At the PBEsol ΔSCF on r2SCAN+rVV10 geometries level, a Cl atom (in CH3Cl3Mo; bonded to Mo; one of 3 alike) of the adsorbed product of the step O-MoCl4* + AlMe3 → O-MoMeCl3* + AlMe2Cl (earlier: MoCl5 binds at O-H and loses Cl as HCl) on OH-terminated α-cristobalite SiO₂(101) bearing 4.9 single Si–OH groups per square nanometer (adsorbate coverage of 0.61 per nm²) (remark: its lab check passed, but had no case like this; the product may have lower forms) shows a core-level Cl 2p3/2 binding energy (from the vacuum level of the adsorbate-free surface, calibrated to one measured line) of 204.77 eV. According to r2SCAN, Cr at an interstitial site (Crᵢ) in hafnia (Pca2₁) (remark: a lower state may be missing) has a unpaired electrons (charge +5) of 1, a unpaired electrons (charge +4) of 2, a unpaired electrons (charge +3) of 3, a unpaired electrons (charge +2) of 2, a unpaired electrons (charge +1) of 1 and a unpaired electrons (charge 0) of 0.0. According to transition-state theory on HSE06-D3(BJ)//r2SCAN+rVV10 (no better than guessing on published processes), the initial uptake of bis(cyclopentadienyl)dimethylhafnium with no inhibitor on a-WO₃ (4.1 OH/nm², model of W native oxide) vs. a-SiO₂ (4.1 OH/nm²) (gas-phase precursor at a pressure of 10 Pa) (remark: r2SCAN+rVV10 missed its lab check on sticking probabilities; first steps on ideal surfaces, not a film's selectivity; one patch of a glass that a learned potential made; the slab has a lower form; this approach missed its lab check on selectivity) has a log10 of the uptake rate on oxidised W over that on SiO2 (150 °C) of 0.0, a log10 of the uptake rate on oxidised W over that on SiO2 (250 °C) of 0.0 and a log10 of the uptake rate on oxidised W over that on SiO2 (350 °C) of 0.1. At the r2SCAN + a Boltzmann size-effect model level, rocksalt tantalum monocarbide (single-crystalline, specularity parameter p = 0, average over crystal orientations) (remark: not checked against measurements; its bulk resistivity comes from a calculation that missed its lab check; the phonons aren't converged) shows a thin-film resistivity at 295 K (5 nm thick) of 27.8 μΩ cm, a thin-film resistivity at 295 K (10 nm thick) of 24.2 μΩ cm, a thin-film resistivity at 295 K (20 nm thick) of 22.5 μΩ cm and a thin-film resistivity at 295 K (50 nm thick) of 21.5 μΩ cm. According to r2SCAN-D4//ωB97X-D3(BJ), ion-pair dissociation of gaseous Ru(PH₃) into Ru⁻ and PH₃⁺ by electron impact (remark: not checked against measurements; a species has a lower, rearranged form; an atom's spin-orbit lowering may be too small) has a thermochemical threshold energy at 0 K of 9.96 eV. According to ωB97M-V//PBE0-D3(BJ), the gas-phase reaction RuF3 → RuF2 + F (remark: not checked against measurements; spin-orbit coupling is treated only roughly) has a bond dissociation enthalpy at 298 K of 313.9 kJ/mol, a Gibbs energy of reaction at 298 K and 1 bar of 282 kJ/mol, a Gibbs energy of reaction at 500 K and 1 bar of 260 kJ/mol and a Gibbs energy of reaction at 700 K and 1 bar of 237 kJ/mol. According to ωB97M-V/SMD//B3LYP-D4, Si-Si bond oxidation in an aqueous medium with HO₂⁻ as the oxidant (silicon represented by a Si(SiH₃)F₂-SiH₃ cluster) (stepwise oxidative pathway, 1 M etchant, 3 added explicit waters) (remark: this method missed its lab check) has an electronic energy of the reactant complex relative to the separated reactants of -42.0 kJ/mol, an electronic energy of the first intermediate relative to the separated reactants (adduct) of -59.1 kJ/mol, an electronic energy of the second transition state relative to the separated reactants (Si-O forms and Si-O breaks) of -56.0 kJ/mol, an electronic energy of the second intermediate relative to the separated reactants (with the bond whole) of -59.0 kJ/mol, an electronic energy of the third transition state relative to the separated reactants (Si-O forms and Si-O breaks) of -47.7 kJ/mol and an electronic energy of the third intermediate relative to the separated reactants (adduct) of -113.9 kJ/mol. According to B2GP-PLYP-D3(BJ)//ωB97X-D3(BJ), dissociative ionization of gaseous ZrCl₃(NH₂) by electron impact to give ZrCl₃ + NH₂⁺ + 2 e⁻ (remark: not checked against measurements) has a thermochemical threshold energy at 0 K of 15.36 eV. According to r2SCAN with HSE06 band edges, Na substituting for Ba (Na_Ba) in tetragonal BTO (remark: the perfect host is probably unstable at 0 K; the host's gap is unsure; the carriers probably lie mostly on the host's atoms; this method missed its lab check) has a transition level above valence band (+1/-1) of 0.44 eV and a transition level below conduction band (+1/-1) of 2.87 eV. According to r2SCAN, Al/F co-substituted polar orthorhombic ZrO₂, Al at 3.12% of the cation sublattice and F at 1.56% of the anion sublattice (zero stress, one Zr₃₁AlO₆₃F special quasirandom structure (SQS)) (remark: not checked against measurements) has a Hill bulk modulus of 197 GPa and a Hill shear modulus of 101 GPa. According to transition-state theory on optB88-vdW//r2SCAN+rVV10, the reaction O-H* + AlMe2(OiPr) → O-AlMe(OiPr)* + CH4 (AlMe2(OiPr) = isopropoxodimethylaluminium) on Cu₂O(100) with a bridging OH density of 5.6 nm⁻², as a model of the native oxide on Cu (surface cell area 1.43 nm², p = 10 Pa) (remark: r2SCAN+rVV10 missed its lab check on sticking probabilities; includes a rearrangement of the surface; with estimated vibrations) has a log10 of the rate constant of the reaction from the adsorbed state in s⁻¹ (250 °C) of 7.8. According to ωB97M-V/C-PCM//B3LYP-D4, the aqueous cleavage of the Si-N bond of Si(NH2)F2-N(SiH3)2 (a cluster model of silicon nitride) by HF2⁻ (3 further explicit waters, etchant at 1 mol/L, associative path) (remark: this method missed its lab check) has a Gibbs energy of the third intermediate relative to the separated reactants (adduct, 25 °C) of -39.2 kJ/mol, a Gibbs energy of the fourth transition state relative to the separated reactants (H transfer, 25 °C) of -10.9 kJ/mol, a Gibbs energy of the fourth intermediate relative to the separated reactants (adduct, 25 °C) of -39.9 kJ/mol, a Gibbs energy of the fifth transition state relative to the separated reactants (2 H transfers, 25 °C) of -3.6 kJ/mol, a Gibbs energy of the fifth intermediate relative to the separated reactants (adduct, 25 °C) of -29.8 kJ/mol and a Gibbs energy of the sixth transition state relative to the separated reactants (Si-N breaks, 25 °C) of -22.6 kJ/mol. At the RPBE on rescaled r2SCAN geometries level, a self-supporting film (orientation (100), thickness 0.44 nm) of Ru2 Si1 (Pnma) (10-atomic-layer slab, both surfaces Ru-terminated, unrelaxed spacing of 0.18 Å to the subsurface Si layer, T = 300 K, transport along [001]) (remark: not checked against measurements; functionals differ widely on its moments) shows a ballistic conductance per width (Fermi level shifted by -0.2 eV) of 3.08 G₀/nm, a ballistic conductance per width (Fermi level shifted by -0.1 eV) of 2.95 G₀/nm, a ballistic conductance per width (Fermi level shifted by +0.1 eV) of 2.37 G₀/nm and a ballistic conductance per width (Fermi level shifted by +0.2 eV) of 2.66 G₀/nm. According to PBE0-D3(BJ)//ωB97X-D3(BJ), gas-phase negative ion formation via e⁻ + CHFBrI → CHFI + Br⁻ (remark: not checked against measurements) has a thermochemical threshold energy at 0 K of -0.56 eV. According to RPBE//r2SCAN+rVV10, the reaction HCl(g) → HCl(surface, split or whole) on reconstructed clean β-Ga₂O₃(010) surface after adsorption of 0.7 HCl molecules per nm² (A = 1.37 nm² per surface cell) (remark: not checked against measurements; a rebuilt layer, which a real surface needn't reach) has a mean reaction energy (from zero up to this coverage) of -1.32 eV. At the B2GP-PLYP-D3(BJ)//ωB97X-D3(BJ) level, the gas-phase dissociative electron attachment e⁻ + AlH(NEtMe) → AlH⁻ + NEtMe (remark: not checked against measurements) shows a thermochemical threshold energy at 0 K of 2.39 eV.